Computed values

When Ca₃Y₃Al₂ (space group Im-3m, cubic) is calculated with r2SCAN, the B_0 is 39 GPa.